Calculated properties

Crystal & Symmetry & Case & Theory & Remark & Result \\
\hline
MgCd$_3$Zn$_2$S$_6$ & P31m & (10$\bar{1}$0) surface, thickness t = 6.0 Å & r2SCAN+D4 & - & surface energy 0.54 J/m² \\
LaScPt$_2$Zn & I$\bar{4}$m2 & (100) surface, thickness t = 8.1 Å & MS-B86bl & - & work function 3.22 eV \\
BaGe3Te4 & Pm & - & GW (G₀W₀@r2SCAN) & - & theoretical band gap 0.79 eV \\
InGaSe2 & P3m1 & sheet, 1 layer & r2SCAN+D3(BJ) & doubtful & electron affinity 4.04 eV \\
ScRhAu$_2$ & I4/mmm & hafnium replacing scandium, 1 out of 9 & HSE06 & - & substitution energy -0.08 eV \\
In$_2$Ga$_2$Al$_3$N$_7$ & R3m & neutral indium vacancy (site 1 of 2), periodic cell with 42 atoms & r2SCAN & - & theoretical widest gap near the Fermi level 0.287 eV; theoretical gap between filled and empty levels 0.287 eV \\
LiAlP2S6 & - & sheet & r2SCAN & - & ionization potential 6.78 eV \\
Hf$_2$TaSe$_6$ & C2/m & ultrathin sheet, 1L & r2SCAN+SOC & doubtful: it includes the strain energy of another functional's geometry & energy of formation -1.29 eV per atom \\